Calculated properties

low-temperature orthorhombic La₂CuO₄ by HSE12s => DOS within ~0.4 eV of EF 0.108 states/eV per atom
orthorhombic Ta₃GeN (Cmcm), neutral vacant tantalum site (17-fold site), 30-atom supercell by HISS => DOS within ~0.4 eV of EF 0.344 states/eV per atom
orthorhombic TiCoPtCu (Pmmm) by optB88-vdW => DOS within ~0.4 eV of EF 0.431 states/eV per atom
monoclinic Sc₆As₃PS₂ (C2/m) by HSE06 => DOS within ~0.4 eV of EF 0.246 states/eV per atom
monoclinic Nb₂TiVS₆O₂ (C2/m) by PBEsol => DOS within ~0.4 eV of EF 0.444 states/eV per atom, spin polarisation of the electronic states near the Fermi level 40.00 %, highest Γ-point phonon frequency of the simulation cell 563.2 cm^-1, highest spin magnetic moment among all atomic sites 1.216 Bohr magnetons
tetragonal perovskite SrNbO₃ (I4/mcm), neutral interstitial hydrogen atom, 30-atom supercell by r²SCAN+rVV10 => DOS within ~0.4 eV of EF 0.238 states/eV per atom
YRuIrB2 (I-4m2), Ni substituting for Ru, 1 in 5 by PBEsol => DOS within ~0.4 eV of EF 0.332 states/eV per atom
tetragonal ordered ScAs₀.₅Sb₀.₅ (P4/mmm) by HSE06 => DOS within ~0.4 eV of EF 0.105 states/eV per atom
tetragonal NbRh₂Al (P4/mmm), neutral rhodium antisite on the aluminum site, 32-atom supercell by r²SCAN+SOC => DOS within ~0.4 eV of EF 0.634 states/eV per atom
delta′-Ti₂N by vdW-DF-cx => DOS within ~0.4 eV of EF 0.491 states/eV per atom
monoclinic Y₂ScIrGa₃SnGe (Pm) by r2SCAN => DOS within ~0.4 eV of EF 0.303 states/eV per atom, Hill shear modulus 58.96 GPa, aggregate Young's modulus Y (VRH) 146.1 GPa, energy of mixing ΔE_mix (reference states: Y₂ScIrGa₃Ge₂ and Y₂ScIrGa₃Sn₂, both in space group Amm2) 9.367 meV/atom, Poisson's ratio (Hill) 0.239, longitudinal sound velocity vl (polycrystalline) 4.770 km s⁻¹
rhombohedral LaIr₂CoAl₄ (R3̄m), substitutional rhodium impurity at the iridium site, 1 of 8 replaced by LDA => DOS within ~0.4 eV of EF 0.442 states/eV per atom
cubic Ba₂As (Fm3̄m) by HISS => DOS within ~0.4 eV of EF 0.535 states/eV per atom
tetragonal MgAu₁₄Cu (P4/mmm), substitutional silver impurity at the gold site (site 4 of 5), 1 of 28 replaced by vdW-DF2 => DOS within ~0.4 eV of EF 0.293 states/eV per atom
tetragonal Pt₂NiZn (P4/mmm), substitutional copper impurity at the nickel site, 1 of 8 replaced by r²SCAN+rVV10 => DOS within ~0.4 eV of EF 0.624 states/eV per atom, spin polarisation of the electronic states near the Fermi level -39.74 %, M_tot per cell 8.79 Bohr magnetons, highest spin magnetic moment among all atomic sites 0.955 Bohr magnetons
hexagonal ScTiNi (P6̄2m), substitutional hafnium impurity at the titanium site, 1 of 9 replaced by BEEF-vdW => DOS within ~0.4 eV of EF 0.959 states/eV per atom